| Crystal | Space group | Functional | Remark | Result |
|---|---|---|---|---|
| N3NbSnSr | I4mm, tetragonal | r²SCAN | - | formation energy from the elements -0.7 eV per atom |
| CsFeO2 | P2_12_12_1, orthorhombic | r2SCAN+U | - | mean atomic volume 19 A^3/atom |
| Ga2Sn2O5 | Ccc2 | r2SCAN+rVV10 | - | theoretical min. direct gap 2.74 eV |
| NbMo6S8 | R-3 | r²SCAN | - | rigidity modulus 52 GPa; Young's modulus (Y) 133 GPa |
| AgLi4NiO3 | P4/mmm, tetragonal | r²SCAN | the magnetic order is undecided | total magnetic moment per atom 0.0 μ_B/atom |
| O6PdV2Zn | P2/m, monoclinic | r2SCAN+U | - | mean atomic volume 11 A^3/atom |
| AsCaCr | P4/nmm, tetragonal | r²SCAN | - | rigidity modulus 42 GPa; Young's modulus (Y) 102 GPa |
| Ge2W(113) | Pnma, orthorhombic | r²SCAN | - | workfunction 4.5 eV |